Calculated properties

| Compound | Space group | Case | Functional | Result |
|---|---|---|---|---|
| NbAg3S2TeSe | Cm | (001) plane strained biaxially by +2% | SevenNet-0 (machine-learned potential) | strain energy 2.553 meV atom⁻¹; ⟨σ_∥⟩ (tension positive) 0.659 GPa |
| ZnCa4O5 | I4 | +1.8% [001]/[110] shear strain | rigid-ion Morse (force field) | strain energy 0.656 meV atom⁻¹; τ 0.910 GPa |
| Fr2ZnF5 | P4/mmm | -1% uniaxial strain along [110] | PBEsol | strain energy 0.126 meV atom⁻¹; applied uniaxial stress (σ > 0 for tension) -0.208 GPa |
| BiAlScLiO6 | R3 | uniaxial strain ∥ [1-100]: -1.5% | PET-OMat-S (machine-learned potential) | strain energy 1.381 meV atom⁻¹; applied uniaxial stress (σ > 0 for tension) -2.634 GPa |
| LiAlI4 | I-4 | -1% biaxial strain in the (100) plane | WC | strain energy 0.309 meV atom⁻¹; ⟨σ_∥⟩ (tension positive) -0.115 GPa |
| Ti2LaKO6 | C2/m | uniaxial strain ∥ [010]: -1% | r2SCAN | strain energy 0.832 meV atom⁻¹; applied uniaxial stress (σ > 0 for tension) -1.581 GPa |
| ZnSe (zinc selenide) | - | (110) plane strained biaxially by +1% | LDA | strain energy 1.514 meV atom⁻¹; ⟨σ_∥⟩ (tension positive) 1.334 GPa |
| Li2NaInCl6 | R3 | -1.6% biaxial strain in the (10-10) plane | r2SCAN | strain energy 1.785 meV atom⁻¹; ⟨σ_∥⟩ (tension positive) -0.821 GPa |